zinc blende GaP in F-43m, O incorporated on the P sublattice adjacent to Te incorporated on the P sublattice, charge +1, spin 1/2, about C1 symmetry, nucleus: Ga with 1 O at 1.95 Å, 2 P at 2.34 to 2.37 Å and 1 Te at 2.67 Å, 3.76 Å from the atom with the most spin by HSE06 hybrid DFT (remark: this charge is never the stable one; the isotropic part lacks core polarization) => principal value of A(⁶⁹Ga) closest to zero 97.4 MHz, ⁶⁹Ga principal hyperfine coupling constant (second largest in magnitude) 99.0 MHz, gallium-69 hyperfine parameter along the principal axis of strongest coupling 112 MHz